DFT results

| Formula | Symmetry | Case | Functional | Remark | Result |
|---|---|---|---|---|---|
| rock salt NaBr | Fm-3m | +3% biaxial strain in the (001) plane | DFT (PBEsol) | - | energy relative to the unstrained structure 6.554 meV per atom; average in-plane stress (σ_xx + σ_yy)/2 (tensile > 0) 1.236 GPa |
| Pb2SSe | R-3m | -0.5% uniaxial strain along [1-100] | DFT-LDA | - | energy relative to the unstrained structure 0.148 meV per atom; uniaxial stress (+ tensile, − compressive) -0.307 GPa |
| Sc2InGaO6 | P-3m1 | +1% biaxial strain in the (0001) plane | DFT (PBEsol) | - | energy relative to the unstrained structure 2.742 meV per atom; average in-plane stress (σ_xx + σ_yy)/2 (tensile > 0) 3.834 GPa |
| Mg3ZnS3Se | Pmm2 | -2% biaxial strain in the (001) plane | WC | - | energy relative to the unstrained structure 3.124 meV per atom; average in-plane stress (σ_xx + σ_yy)/2 (tensile > 0) -1.129 GPa |
| Sr2TiNbO6 | P4/mmm | +1.5% biaxial strain in the (001) plane, other dimensions held | PET-MAD-S 1.6 (machine-learned potential) | - | energy relative to the unstrained structure 7.385 meV per atom; average in-plane stress (σ_xx + σ_yy)/2 (tensile > 0) 6.042 GPa |
| ZrTaCN | P3m1 | -1.5% biaxial strain in the (0001) plane | PET-OMAD-S (machine-learned potential) | - | energy relative to the unstrained structure 9.689 meV per atom; average in-plane stress (σ_xx + σ_yy)/2 (tensile > 0) -9.133 GPa |
| PtNi3Al4 | P4/mmm | +2.4% biaxial strain in the (001) plane | DFT (PBE) | doubtful | energy relative to the unstrained structure 3.216 meV per atom |
| HfTiS4 | P-3m1 | -1% biaxial strain in the (0001) plane | rev-vdW-DF2 | - | energy relative to the unstrained structure 2.357 meV per atom; average in-plane stress (σ_xx + σ_yy)/2 (tensile > 0) -1.725 GPa |
| CdS | P63mc | +0.5% biaxial strain in the (10-10) plane | Stillinger-Weber (force field) | - | energy relative to the unstrained structure 0.508 meV per atom; average in-plane stress (σ_xx + σ_yy)/2 (tensile > 0) 0.654 GPa |
| WMo3S8 | Imm2 | +3% biaxial strain in the (010) plane, other dimensions held | PET-OMat-S+D3(BJ) (machine-learned potential) | - | energy relative to the unstrained structure 25.94 meV per atom; average in-plane stress (σ_xx + σ_yy)/2 (tensile > 0) 7.482 GPa |
| alpha-LiAlO2 | R-3m | +2.4% biaxial strain in the (0001) plane | rigid-ion Morse (force field) | - | energy relative to the unstrained structure 14.04 meV per atom; average in-plane stress (σ_xx + σ_yy)/2 (tensile > 0) 11.34 GPa |
| Be3CS | P3m1 | -2.4% biaxial strain in the (0001) plane | PET-MAD-S 1.6+D3(BJ) (machine-learned potential) | doubtful: it relaxed to a cell whose proportions differ from the given one's by over 8% | energy relative to the unstrained structure 15.47 meV per atom; average in-plane stress (σ_xx + σ_yy)/2 (tensile > 0) -9.539 GPa |
| zinc-blende AlAs | F-43m | +2.25% biaxial strain in the (001) plane | DFT (PBEsol) | - | energy relative to the unstrained structure 7.309 meV per atom; average in-plane stress (σ_xx + σ_yy)/2 (tensile > 0) 2.242 GPa |
| ferroelectric LiTaO3 | R3c | +1.2% biaxial strain in the (11-20) plane | DFT (PBEsol) | - | energy relative to the unstrained structure 2.552 meV per atom; average in-plane stress (σ_xx + σ_yy)/2 (tensile > 0) 3.425 GPa |
| MnFe3Ni4 | P2/m | -1.5% biaxial strain in the (001) plane | DFT (PBEsol) | doubtful | energy relative to the unstrained structure 6.895 meV per atom |
| NbReSi4 | C2/m | +1.6% biaxial strain in the (001) plane | PET-OMAD-S (machine-learned potential) | - | energy relative to the unstrained structure 8.573 meV per atom; average in-plane stress (σ_xx + σ_yy)/2 (tensile > 0) 6.143 GPa |
| TaWS4 | - | 2D form, +1.5% uniaxial strain in its plane, at right angles to a shortest lattice vector | MACE-MPA-0 (machine-learned potential) | - | energy relative to the unstrained structure 2.239 meV per atom; σ_2D (uniaxial, tensile positive) 1.538 N/m |
| Sr2HfZrO6 | P21/c | +0.8% biaxial strain in the (001) plane | MACE-MPA-0 (machine-learned potential) | - | energy relative to the unstrained structure 1.613 meV per atom; average in-plane stress (σ_xx + σ_yy)/2 (tensile > 0) 2.262 GPa |
| WMo | Imma | -2.4% uniaxial strain along [010] | EAM (force field) | - | energy relative to the unstrained structure 10.30 meV per atom; uniaxial stress (+ tensile, − compressive) -8.588 GPa |
| InGa5N6 | Cm | +0.5% biaxial strain in the (001) plane | GFN1-xTB (tight binding) | - | energy relative to the unstrained structure 0.349 meV per atom; average in-plane stress (σ_xx + σ_yy)/2 (tensile > 0) 0.803 GPa |
| Bi2Te3 | R-3m | +1.2% biaxial strain in the (0001) plane | PBE+D3(BJ) | - | energy relative to the unstrained structure 1.888 meV per atom; average in-plane stress (σ_xx + σ_yy)/2 (tensile > 0) 0.734 GPa |
| ZrSi2O6 | C222 | +2% uniaxial strain along [100] | rigid-ion Morse (force field) | - | energy relative to the unstrained structure 2.026 meV per atom; uniaxial stress (+ tensile, − compressive) 1.851 GPa |
| Ge3Si5 | Amm2 | -2.4% uniaxial strain along [010], other dimensions held | Tersoff (force field) | - | energy relative to the unstrained structure 6.572 meV per atom; uniaxial stress (+ tensile, − compressive) -4.232 GPa |
| zinc blende SiGe | - | -1.5% biaxial strain in the (001) plane | Tersoff (force field) | - | energy relative to the unstrained structure 4.680 meV per atom; average in-plane stress (σ_xx + σ_yy)/2 (tensile > 0) -2.380 GPa |
| FeMoSi2 | P21 | +1.5% shear strain between [010] and [100] | MACE-MPA-0 (machine-learned potential) | - | energy relative to the unstrained structure 0.786 meV per atom; shearing stress 1.290 GPa |
| LaYAl2O6 | R32 | -1.6% uniaxial strain along [0001] | DFT (PBE) | - | energy relative to the unstrained structure 2.980 meV per atom; uniaxial stress (+ tensile, − compressive) -5.451 GPa |
| MgZnO2 | P3m1 | +1.5% biaxial strain in the (0001) plane | rigid-ion Morse (force field) | - | energy relative to the unstrained structure 3.818 meV per atom; average in-plane stress (σ_xx + σ_yy)/2 (tensile > 0) 3.390 GPa |
| AlBN2 | P-4m2 | +2% biaxial strain in the (100) plane | DFT (PBE) | - | energy relative to the unstrained structure 12.51 meV per atom; average in-plane stress (σ_xx + σ_yy)/2 (tensile > 0) 12.07 GPa |
| Si6Ge5Sn | Cm | +3% shear strain between [010] and [100] | GFN1-xTB (tight binding) | - | energy relative to the unstrained structure 1.850 meV per atom; shearing stress 0.831 GPa |
| delafossite CuTaN2 | - | +0.8% biaxial strain in the (10-10) plane | PET-OMAD-S (machine-learned potential) | - | energy relative to the unstrained structure 2.179 meV per atom; average in-plane stress (σ_xx + σ_yy)/2 (tensile > 0) 3.534 GPa |
| Si3Ge3N8 | Pm | +1% biaxial strain in the (001) plane | DFT (PBE) | doubtful | energy relative to the unstrained structure 2.667 meV per atom |
| Sr2TiSnO6 | I4/m | +2.4% biaxial strain in the (001) plane, other dimensions held | DFT (PBE) | - | energy relative to the unstrained structure 14.32 meV per atom; average in-plane stress (σ_xx + σ_yy)/2 (tensile > 0) 7.315 GPa |